Simulation summary

1. SiFCH3* → CH3* + SiF* on the Si-terminated ZrSi2(021) surface (c < a < b): rev-vdW-DF2 C-Si bond length in the transition state (breaking bond) 2.21 Å, TS imaginary mode frequency with a frozen slab (absolute value) 197 cm⁻¹, net charge on the adsorbate at the saddle point (Bader partitioning) -0.50 e, ΔE_ZPE‡ for the forward reaction -0.03 eV
2. reaction SiH3CH3* → CH3* + SiH3* on Si-terminated C54-TiSi2(111) precovered with 3.9 (Cp) per nm², 1.82 nm² cell: rev-vdW-DF2 (remark: the layer has a lower arrangement that the search missed; the surface itself rearranges; the layer rearranges into a lower form than its reference; DFT didn't follow the whole path) C-Si bond length in the transition state (breaking bond) 2.13 Å, TS imaginary mode frequency with a frozen slab (absolute value) 217 cm⁻¹, net charge on the adsorbate at the saddle point (Bader partitioning) -0.76 e, ΔE_ZPE‡ for the forward reaction -0.05 eV
3. surface reaction SiH3CH3(a) → CH3(a) + SiH3(a) on Si-terminated Mo3Si(110) with I preadsorbed at 5.9 atoms nm⁻², 1.35 nm² cell: rev-vdW-DF2 (remark: the layer rearranges into a higher form than its reference, and a lower one may exist) C-Si bond length in the transition state (breaking bond) 2.30 Å, TS imaginary mode frequency with a frozen slab (absolute value) 134 cm⁻¹, net charge on the adsorbate at the saddle point (Bader partitioning) -0.65 e, ΔE_ZPE‡ for the forward reaction -0.04 eV
4. decomposition of SiH3CH3* to CH3* + SiH3* on t-MoSi2(112) with Si termination and a precoverage of 19.4 Mo/nm², 1.24 nm² cell: rev-vdW-DF2 C-Si bond length in the transition state (breaking bond) 2.16 Å, TS imaginary mode frequency with a frozen slab (absolute value) 246 cm⁻¹, net charge on the adsorbate at the saddle point (Bader partitioning) -0.80 e, ΔE_ZPE‡ for the forward reaction -0.09 eV